With GW (G0W0 from PBE), we obtain for AuAlF4 (No. 65) a calculated band gap of 2.81 eV.
With PBE+D3(BJ), we obtain for Li2Bi2SO3 (Imm2) a volume of 18.7 Å³ per atom.
Experimentally, Ag (Fm-3m) has a shear modulus of 30 GPa (bulk). Experimentally, Ag (fcc, Fm-3m) has a Young's modulus of 76 GPa. Calculations on hcp Ag (P63/mmc) with PBE yield a density of states within about 0.2 eV of the Fermi level of 0.283 states/eV per atom, a mean Fermi velocity of 13.52 10⁵ m/s, a shear modulus (Hill average) of 28.17 GPa, a Young's modulus (Hill average) of 76.60 GPa, an elastic constant C11 of 137.9 GPa and an elastic constant C12 of 81.35 GPa.
Calculations on Ge2SSe (No. 123) with PBE yield a density of 4.961 g/cm³, a mean distance to the nearest neighbour of 2.778 Å, a lattice constant a of 3.929 Å, a lattice constant c of 5.558 Å and a mean distance from the Ge site to its 6 nearest neighbours of 2.778 Å.